Calculated properties

According to LDA, trigonal Sr3Ta2TiO9 in #164 has a density of states within about 0.4 eV of the Fermi level of 0.206 states/eV per atom.
At the r2SCAN+rVV10 level, tetragonal Fe13CoIr2 in #123 shows a density of states within about 0.4 eV of the Fermi level of 0.551 states/eV per atom, a spin polarisation near the Fermi level of -29.33 %, a largest spin moment on one atom of 2.938 μB and an energy of mixing from Fe13Ir3 and Fe13Co3 in the P4/mmm structure of 0.740 meV/atom.
At the GGA-PBEsol level, a neutral Zr interstitial in Zr2Zn3 in P4/mbm (30-atom cell) shows a density of states within about 0.4 eV of the Fermi level of 0.675 states/eV per atom.
At the r2SCAN+rVV10 level, Pt substituting for Rh in La2RhZn3 in Pmm2 (1 in 4) shows a density of states within about 0.4 eV of the Fermi level of 0.703 states/eV per atom.
According to GGA-PBEsol, a Nb atom occupying a vanadium lattice site in A15 V3Ni (1 out of 24) has a density of states within about 0.4 eV of the Fermi level of 1.320 states/eV per atom.
At the HSE level, neutral antisite Sn on the Ti sublattice (8-fold site) in hexagonal Ti5Sn3O in #193 (36-atom simulation cell) shows a density of states within about 0.4 eV of the Fermi level of 0.487 states/eV per atom.
According to SOGGA, monoclinic ScPdIn2 in #12 has a density of states within about 0.4 eV of the Fermi level of 0.589 states/eV per atom.
At the LDA level, a neutral Ag-site vacancy (site 2 of 9) in monoclinic Ag9Cu3Sn4 in #6 (32-atom simulation cell) (remark: doubtful: the k-mesh, or the interpolation on it, may be too coarse) shows a density of states within about 0.4 eV of the Fermi level of 0.303 states/eV per atom.
According to rVV10, a neutral In vacancy (site 2 of 2) in MoPt12In3 in P4/mmm (32-atom cell) has a density of states within about 0.4 eV of the Fermi level of 0.791 states/eV per atom.
At the r²SCAN level, orthorhombic Pd5Au2Ag in #55 shows a density of states within about 0.4 eV of the Fermi level of 1.005 states/eV per atom.
According to GGA-PBEsol, a Sn atom occupying a P lattice site in trigonal ordered InP0.5Sb0.5 in #156 (1 out of 9) has a density of states within about 0.4 eV of the Fermi level of 0.162 states/eV per atom.
According to HSE, tetragonal TiNb2Sb in #131 has a density of states within about 0.4 eV of the Fermi level of 0.810 states/eV per atom.
According to r²SCAN, O substituting for N in Zr4PN2 in Cmcm (1 in 8) has a density of states within about 0.4 eV of the Fermi level of 0.450 states/eV per atom.
At the LDA level, neutral antisite In on the Au sublattice (next to 1 Bi, 6 In and 1 Sn) in rhombohedral Au2In2SnBi in #160 (24-atom simulation cell) shows a density of states within about 0.4 eV of the Fermi level of 0.421 states/eV per atom.
At the HSE level, a neutral Au-site vacancy in hexagonal BaAuCu in #187 (24-atom simulation cell) (remark: doubtful) shows a density of states within about 0.4 eV of the Fermi level of 0.368 states/eV per atom.
At the r²SCAN level, Cu6MoO8 in Pm-3 shows a density of states within about 0.4 eV of the Fermi level of 0.396 states/eV per atom, a spin polarisation near the Fermi level of 7.83 % and a largest spin moment on one atom of 1.405 μB.
According to r²SCAN, a Mg atom occupying a Mn lattice site in hexagonal MnNi6Sb in #187 (16.7% Mg substitution) (remark: not the ground state) has a density of states within about 0.4 eV of the Fermi level of 0.749 states/eV per atom, a spin polarisation near the Fermi level of -42.02 %, a net spin moment of the cell of 34.83 μB and a largest spin moment on one atom of 3.892 μB.
At the GGA-PBEsol level, a neutral Ti-site vacancy (next to 8 Ni and 6 Ti) in tetragonal Ti3MoNi2 in #123 (24-atom simulation cell) shows a density of states within about 0.4 eV of the Fermi level of 0.975 states/eV per atom.
At the revTPSS level, monoclinic TcPdO4 in #14 shows a density of states within about 0.4 eV of the Fermi level of 0.517 states/eV per atom.
At the r²SCAN level, a Sn atom occupying a Sb lattice site (4-fold site) in orthorhombic BaPdAgSb2 in #67 (1 out of 12) shows a density of states within about 0.4 eV of the Fermi level of 0.364 states/eV per atom.
According to TASK, a neutral Nb self-interstitial in rhombohedral LiBa5Nb4O15 in #166 (25-atom simulation cell) has a density of states within about 0.4 eV of the Fermi level of 0.274 states/eV per atom.
According to GGA-PBEsol, tetragonal Hf2MoPt in #123 has a density of states within about 0.4 eV of the Fermi level of 0.645 states/eV per atom.
At the r²SCAN level, a neutral Ti-on-Ta antisite in TiTa2Mo5 in I4/mmm (32-atom cell) shows a density of states within about 0.4 eV of the Fermi level of 0.861 states/eV per atom.
At the r²SCAN level, a N atom occupying an O lattice site in tetragonal KBaTa2O6 in #139 (1 out of 18) shows a density of states within about 0.4 eV of the Fermi level of 0.150 states/eV per atom.
According to LDA, Pb substituting for Mg in Mg4As3 in I-43d (1 in 16) has a density of states within about 0.4 eV of the Fermi level of 0.487 states/eV per atom.
According to rVV10, monoclinic VPt3S4Se4 in #6 has a density of states within about 0.4 eV of the Fermi level of 0.364 states/eV per atom, a spin polarisation near the Fermi level of 43.02 % and a largest spin moment on one atom of 1.098 μB.
At the r2SCAN+SOC level, Co substituting for Pd in B19 TiPd in Pmma (12.5% Co) shows a density of states within about 0.4 eV of the Fermi level of 1.031 states/eV per atom.
At the r²SCAN level, neutral antisite Ga on the Y sublattice in tetragonal YRh4NiGa2 in #123 (32-atom simulation cell) shows a density of states within about 0.4 eV of the Fermi level of 0.453 states/eV per atom, a spin polarisation near the Fermi level of -41.08 %, a net spin moment of the cell of 6.924 μB and a largest spin moment on one atom of 1.095 μB.
According to HSE12, beta-WP2 has a density of states within about 0.4 eV of the Fermi level of 0.110 states/eV per atom.
At the r²SCAN level, an Al atom occupying a Si lattice site in rhombohedral Rh4NiSi2 in #166 (1 out of 8) shows a density of states within about 0.4 eV of the Fermi level of 0.628 states/eV per atom and a spin polarisation near the Fermi level of -27.71 %.
At the HSE level, rhombohedral Y8SbB18 in #160 (pair in the middle configuration) shows a density of states within about 0.4 eV of the Fermi level of 0.216 states/eV per atom.
At the r²SCAN level, hexagonal InBi in #187 (remark: doubtful: the cells may differ in a second way, such as a distortion that only some of them made, so their differences needn't come from the stated change) shows a density of states within about 0.4 eV of the Fermi level of 0.509 states/eV per atom.